Calculated properties

Crystal & Case & Method & Remark & Result \\
\hline
H-terminated Si(001)-(2×1) under +3.0% in-plane strain & reaction PH3(g) + H* → PH2* + H2(g) (exchange with a surface group; the two bonds swap partners) at a surface Si atom, lateral cell area of 2.51 nm² & rev-vdW-DF2//r2SCAN+rVV10 & not checked against measurements & adsorption energy before reaction (negative if bound) -0.25 eV; reaction energy ΔE, separated reactants → separated products -0.30 eV; reaction energy from separated reactants to adsorbed products, before desorption -0.34 eV; product desorption energy 0.04 eV \\
α-cristobalite SiO$_2$ cut along the (101) plane and hydroxylated to 4.9 Q³ Si–OH groups per nm² & etch step (*NH)2(*O)SiF + H2O(g) → (*NH)2SiF(OH) + *OH (H2O breaking the Si-O back bond; NH in place of two of the site's O neighbours), 1.63 nm² slab model & HSE06-D3(BJ)//r2SCAN+rVV10 & not checked against measurements & reactant adsorption energy (negative if bound) -0.67 eV; E(product) − E(separated reactants) 0.23 eV; ΔE$_{rxn}$ (separated reactants → product, best site found) 0.08 eV \\